Calculated properties

BeCuS2 (space group P-4m2); MACE-MPA-0 (machine-learned potential) (remark: doubtful: the cell and its end members may not have kept one structure); ΔH_mix relative to BeS (F4̄3m) and CuS (F4̄3m) 67.61 meV/atom